DFT results

With B3LYP-D4/C-PCM with 12 explicit outer waters, we obtain for aqueous [Ce(H3SiO4)(OH)(H2O)6]²⁺ (square antiprismatic, singlet, ligand bound by 1 O, protonated at O ×3; ligand, in any protonation state: silicate) an avg. d(Ce–O_ligand) of 2.154 Å, an average cerium–hydroxide bond distance of 2.085 Å, a Ce–water bond distance (avg.) of 2.551 Å, a number of hydrogen bonds accepted from the solute by outer-shell water molecules of 13 and a no. of H-bonds accepted from outer H₂O of 3.